Simulation summary

Ge-doped Si(001) with −1% applied strain in Sb ambient (Δμ_Sb = −0.37 eV) was studied in r²SCAN, where its E_surf equals 0.706 J m⁻², its distance to the nearest phase boundary equals 0.68 eV and its energy of segregation equals -0.0466 eV.
Within our DFT code (r2SCAN), Sn-doped Ge(001) with −2% applied strain in Br ambient (Δμ_Br = −0.3 eV) is found to have an E_surf of 0.532 J m⁻², a mean value of the surface stress of -0.135 N/m, a distance to the nearest phase boundary of 0.48 eV and an energy of segregation of -0.387 eV.
Within VASP (PBE), Ge-doped Si(001) with +0.5% applied strain in Te ambient (Δμ_Te = −0.65 eV) is found to have an E_surf of 0.793 J m⁻², a mean value of the surface stress of -0.814 N/m, a distance to the nearest phase boundary of 0.43 eV and an energy of segregation of -0.0215 eV.
Within r2SCAN, for its lowest face, Ti5Sn3H8 (P4/mmm) is found to have a surface energy γ of 0.35 J m⁻² and an electron work function of 4.44 eV.